HSE06, on the structure from r2SCAN+rVV10, of the electrons alone, at long wavelengths run on zinc-blende AlP [F-43m] finished: refractive index from the HSE06 hybrid functional = 2.685, birefringence Δn calculated with HSE06 = 0.000 [experiment: refractive index = 3 (zincblende, 300 K)]
r2SCAN+rVV10 run on K2TeI6 [P4/mnc] finished: cell volume per atom = 41.3 Å³ per atom
PBE run on hexagonal Sn3Pt2IrU3 [P-62m] finished: calculated VBM–CBM gap = 0.00 eV
r2SCAN run on triclinic TiCuLa2O6 [P-1] finished: cell volume per atom = 12.4 Å³ per atom